r²SCAN+rVV10 predicts that tetragonal Pd2CuIn (I4/mmm) has a DOS within ~0.2 eV of EF of 0.234 states/eV per atom and a mean magnitude of the group velocity on the Fermi surface of 10.76 10⁵ m/s. AK13 predicts that trigonal SrAl2C2 (P-3m1) has an average electron effective mass of 0.40 mₑ.